DFT results

Within r2SCAN meta-GGA, a Ga atom (with a share of the trapped electrons; neighbours O at 1.92, 1.95 and 2.20 Å; nearest metal Ga at 2.81 Å; 1.52 Å from the defect) at an O vacancy holding one H (charge -1; as H on metal; the missing O was bonded to 1 In and 3 Ga; nearest metals Ga at 1.5 Å, Ga at 2.1 Å, Ga at 2.1 Å, In at 2.3 Å and In at 3.5 Å) in a-In-Ga-O (cation ratio In:Ga = 1:5) (remark: such values missed their lab check; a learned potential made the glass; metals trap two of the electrons, and in HSE06 such forms are almost never as stable as charge +1; the sign means little, as η is near 1) is found to have a quadrupole coupling C_Q of ⁷¹Ga of -20.1 MHz and a field-gradient asymmetry η of 0.97.
Within r2SCAN+rVV10, the reaction O-H* + O-Ru(EtCp)* → (O)2Ru* + EtCpH (later ligand exchange; following O-H* + Ru(EtCp)(dmpd) → O-Ru(EtCp)* + Hdmpd; the grafted Ru is bonded to one O and one OH of the surface; dmpd = 2,4-dimethylpentadienyl) on a-SiO2 with 4.1 OH/nm² (1.45 nm² supercell) (remark: may be largely strain; one patch of a glass that a learned potential made) is found to have a zero-point correction to the reaction energy (to the separated products) of -0.07 eV.
Within r2SCAN meta-GGA, interstitial In in amorphous Si3N4 (charge state +2, ground-state site in each structural model, averaged over models) (remark: this method missed its lab check; a learned potential made the glass; the guest binds to a flaw of the glass in some cells) is found to have a distance from In to its nearest atom of 2.19 Å.
An O atom (bonded to 2 In and 2 Zn; 3.28 Å from the defect) at an O vacancy (charge 0; the missing O was bonded to 3 In and 1 Zn; nearest metals In at 1.5 Å, Zn at 1.8 Å, In at 2.3 Å, In at 2.9 Å and Zn at 3.3 Å) in amorphous oxide with a metal composition of In:Ga:Zn = 5:1:6 was studied in LAK on r2SCAN geometries (remark: such values missed their lab check; a learned potential made the glass), where its quadrupole coupling C_Q of ¹⁷O equals -2.09 MHz.